First-principles data

formula  symmetry  system  theory  remark  result
diamond-cubic Ge  Fd$\bar{3}$m, no. 227  point defect Se$_\text{Ge}$, ground-state configuration in each charge state  DFT-r2SCAN  -  charge-state +2 relaxation volume, Fermi level pinned to the valence band edge 10.6 Å^3; ΔV$_{rel}$ (q = +2, E$_F$ = E$_C$) 25.5 Å^3; gradient of formation energy against tensile biaxial strain, (001) plane, charge +2, p-type limit (E$_F$ at VBM) -62 meV/%; formation energy change per unit tensile strain under [110] uniaxial stress, q = +2, E$_F$ at the valence band maximum -30 meV/%
reaction Ru(dmpd)2* → Ru(CH3C(CH)CHC(CH2)CH3)(dmpd)* + H* on Ru(0001) precovered with 1.3 dmpd per nm²  -  1.59 nm² cell, dmpd: 2,4-dimethylpentadienyl  rev-vdW-DF2  this method missed its lab check on clean surfaces' barriers  intrinsic activation energy of the surface step, from the adsorbed reactant 0.30 eV; change in transition-state energy from the clean surface, with both energies relative to the gas 0.54 eV
Sb-doped 2H-WSe$_2$ (P63/mmc, 6.25% of Se sites substituted, 2.0×10²¹ cm⁻³)  -  neutral dopants periodically arranged in the layered bulk, cell fixed to the undoped r2SCAN+rVV10 one, spin-orbit interaction omitted  HSE06 on r²SCAN+rVV10 geometries  not checked against measurements  valence-band shift ΔE$_v$ relative to the undoped crystal, aligned at the host cores 0.183 eV; spectral weight P$_{Km}$(k) of the valence band edge state 95 %; projection of the VBM state onto Sb 5.8 %; doping-induced conduction band edge shift (aligned at the host cores) 0.026 eV; CBM spectral weight 96 %; projection of the CBM state onto Sb 3.5 %
gaseous In(EtCp)Me  -  name: (ethylcyclopentadienyl)(methyl)indium  binary-encounter-Bethe (BEB) theory on G0W0 levels//ωB97X-D3(BJ)  not checked against measurements  electron-impact total ionization cross section (TICS) at 50 eV 25.7 Å²; electron-impact total ionization cross section (TICS) at 70 eV 26.8 Å²; electron-impact total ionization cross section (TICS) at 100 eV 25.8 Å²; electron-impact total ionization cross section (TICS) at 200 eV 20.3 Å²; electron-impact total ionization cross section (TICS) at 500 eV 11.9 Å²; electron-impact total ionization cross section (TICS) at 1000 eV 7.25 Å²
3R-MoS2  R3m  Pt on Mo's site  DD-RSH-CAM  -  highest stable charge state 0.00 e
N vacancy with added S near the SiO$_2$/Si$_3$N$_4$ interface  -  in the amorphous SiO$_2$, 1.1 Å away from interface 1  HISS  one site in one model; the defect moves or rebonds away from this site; its rebonding leaves an atom further out short of a bond; not checked against measurements  passivation ΔE (exothermic negative) for atom exchange with orthorhombic S$_8$, Fermi level at mid-gap in amorphous Si$_3$N$_4$ -0.17 eV; energy change on passivating with H$_2$S and liberating H$_2$ (negative if exothermic), E$_F$ at mid-gap of amorphous Si$_3$N$_4$ 0.33 eV
cubic TiC  -  point defect Nb$_\text{Ti}$  RPBE  not checked against measurements  V$_{rel}$ 2.3 Å^3; strain derivative of the formation energy under tensile biaxial strain in the (001) plane -52 meV/%; strain derivative of the defect formation energy under uniaxial tension along [100] -21 meV/%
octafluorocyclobutane adsorbed on chlorinated monoclinic HfO2(-111), with 2.3 terminal Cl and 6.9 bridging Cl per nm²  -  adsorbed as the whole molecule, 0.76 per square nanometre  r²SCAN+rVV10  -  net Bader charge of the adsorbate -0.03 e; vacuum-level change caused by the adsorbate -0.07 eV
single Sb adatom at a close-packed step on the Ta(110) surface  -  -  transition-state theory on RPBE with PBEsol's prefactor  the same calculation in r2SCAN+rVV10 missed its lab check on barriers; the prefactor is assumed, and may be tenfold off  exchange rate per path for step descent at 25 °C 0.0022 s⁻¹; exchange rate per path for step descent at 100 °C 2.1 s⁻¹; exchange rate per path for step descent at 250 °C 5500 s⁻¹; exchange rate per path for step descent at 400 °C 430000 s⁻¹
gaseous Ru(MeCp)2  -  name: bis(methylcyclopentadienyl)ruthenium  G0W0@ωB97X-D3(BJ)//ωB97X-D3(BJ)  not checked against measurements  BE of occupied level 13 (levels counted from the highest, degeneracies grouped) 14.6 eV; BE of occupied level 14 (levels counted from the highest, degeneracies grouped) 14.7 eV; BE of occupied level 15 (levels counted from the highest, degeneracies grouped) 16.6 eV; BE of occupied level 16 (levels counted from the highest, degeneracies grouped) 17.5 eV; BE of occupied level 17 (levels counted from the highest, degeneracies grouped) 17.9 eV; BE of occupied level 18 (levels counted from the highest, degeneracies grouped) 21.3 eV
3C-SiC  F-43m  P on Si's site next to a vacancy of Si, 3C polytype, charge -1, Cs symmetry, local vibrational mode: the highest of 3, mainly a stretch of C-P  DFT-r2SCAN  may lie within the host's longitudinal optical band  harmonic frequency ω 992 1/cm
hydroxylated (111)-oriented slab of bixbyite In$_2$O$_3$ with 3.4 bridged OH groups per nm²  -  O atom (in CH3O; bonded to C, and to 2 In of the surface) of the adsorbed product of the step OH* + MeOH → OMe* + H2O, surface concentration Γ = 0.56 nm⁻²  PBEsol ΔSCF on r²SCAN+rVV10 geometries  the product may have lower forms  O 1s BE (vs. E$_{vac}$ of the adsorbate-free surface, one-point calibration to experiment) 535.17 eV; XPS chemical shift of O 1s from the substrate component 1.11 eV